Computed values

Fe5Pt3Ni2 [P4/mmm] (at 10 GPa) was studied in GGA-PBEsol, where its volumetric strain equals -4.012 %.
Within GGA-PBE, ZrTa4C5 [R-3m, #166] (at a pressure of 15 GPa) is found to have a volumetric strain of -4.415 %.
PbTiO3 [I4/mcm, #140] (at a pressure of 16 GPa) was studied in GGA-PBE, where its volumetric strain equals -7.539 %.
Within GGA-PBEsol, YInSc2O6 [R32, #155] (at a pressure of 8 GPa) is found to have a volumetric strain of -4.617 %.
Li2AgGe [R-3m, #166] (at a pressure of 1.5 GPa) was studied in GGA-PBE, where its volumetric strain equals -2.713 %.
NdFeNi4 [P-6m2] (at 12 GPa) was studied in GGA-PBEsol, where its volumetric strain equals -6.872 %.
Within rev-vdW-DF2, MoSn2S2Se4 [P-3m1, #164] (at a pressure of 3 GPa) is found to have a volumetric strain of -6.687 %.
Within GGA-PBEsol, La2S2Te [I4/mmm, #139] (at a pressure of 2 GPa) is found to have a volumetric strain of -4.425 %.
Within GGA-PBEsol, HfNb4C2N3 [R3m, #160] (at a pressure of 16 GPa) is found to have a volumetric strain of -4.559 %.
Within GGA-PBEsol, ordered CdS0.6Se0.4 [R3m, #160] (at a pressure of 8 GPa) is found to have a volumetric strain of -10.25 %.
WAsBr [P-6m2] (at 4 GPa) was studied in rev-vdW-DF2, where its volumetric strain equals -5.775 %.
tetragonal CsO2 [I4/mmm] (at 2 GPa) was studied in GGA-PBE, where its volumetric strain equals -8.542 %.